Calculations on the (001) surface of Pd8Zr33N30 in P-1 (slab: large) with learned potential, on a structure that it relaxed and DFT didn't yield a machine-learning force field (MLFF) adsorption energy ΔE_ads of H at a geometry relaxed only with the MLFF of -0.23 eV, an OH adsorption energy from a machine learning potential (structure relaxed with that potential, not DFT) of 0.93 eV and a machine-learning force field (MLFF) ΔE_ads(H) − ΔE_ads(OH) after MLFF relaxation with no DFT refinement of -1.16 eV.
Calculations on the (10-11) surface of NiAs-type NiTe in P63/mmc (slab: large) with learned potential, on a structure that it relaxed and DFT didn't yield a machine-learning force field (MLFF) adsorption energy ΔE_ads of H at a geometry relaxed only with the MLFF of 0.21 eV, a machine-learning force field (MLFF) adsorption energy ΔE_ads of O at a geometry relaxed only with the MLFF of 1.93 eV and an E_ads(H) − E_ads(O) from an MLIP (MLIP-relaxed structure, no DFT relaxation) of -1.72 eV.